We ran r²SCAN+rVV10 on an F atom (bonded to Si, and to Ta of the surface; one of 3 alike) of intact adsorbed SiF4 on bare cubic TaN(100), distorted (coverage 0.65 per nm²) (remark: the thin slab distorts; the surface is metastable, as it has a lower form; partly dissociated, with a bond stretched by over 18%) and found that its interatomic distance between bonded F and Si atoms is 1.85 Å, its F–Ta bond length to the surface is 2.10 Å and its height z (z = 0 at the top heavy atom of the adsorbate-free surface) is 1.4 Å.